Computed values

RbY(SeO3)Cl2 [P-1] by HSE06 → calculated least direct gap 6.03 eV
Ag2RuNbO6 [R-3] by r²SCAN → formation energy -1.44 eV per atom
K2GeTeO6 [R3] by r2SCAN+rVV10 → density 4.43 g/cm³, energy above competing phases -12 meV/atom, cohesive energy 4.26 eV/atom
MgSe [P42/mnm] by r2SCAN+rVV10 → magnetic moment 0.00 μB per atom
V2MoO8 [C2], spin polarisation off by r²SCAN → formation energy -2.26 eV per atom
K3Ag(CN)3 [P-1] by r²SCAN → volume 26.8 Å³ per atom
potassium acid sulfate [P1] by the Bethe-Salpeter equation (on r2SCAN's bands) → binding energy of the lowest singlet exciton by the Bethe-Salpeter equation 1.662 eV, height of the first bright exciton above the lowest singlet 686 meV, total oscillator strength of the first bright exciton 0.19 per nm³, best-polarised oscillator strength of the first bright exciton 0.6 per nm³, height of the lowest singlet exciton above the lowest triplet 404.7 meV
WNiIr [P21/m], neutral Ni vacancy by r²SCAN → change of the net moment by a vacancy 0.00 μB
LiY2PS2 [P-3m1] by r2SCAN+rVV10 → calculated band gap 0.93 eV
Ba2VSeS4 [P-1] by r2SCAN+rVV10 → density 4.08 g/cm³, energy above competing phases 39 meV/atom, cohesive energy 4.71 eV/atom
YCoIn5 [P4/mmm] by r²SCAN → shear modulus 40.4 GPa, Young's modulus 103 GPa
Cu2Se3S [P21] by r²SCAN → formation energy -0.13 eV per atom
stannite-type AZTS by PBE → volume 23.6 Å³ per atom
trivanadium tetrasulfide [P63/m] by r²SCAN → density 3.62 g/cm³, energy above competing phases 47 meV/atom, cohesive energy 4.95 eV/atom, states at Fermi level 0.18 per eV per atom
Cs5AuSn4 [I-4] by r2SCAN with spin-orbit coupling → band gap with spin-orbit coupling in r2SCAN 0.85 eV
Rb2PuCl5 [Pnma] by r2SCAN+rVV10 → density 4.24 g/cm³, energy above competing phases -70 meV/atom, cohesive energy 3.96 eV/atom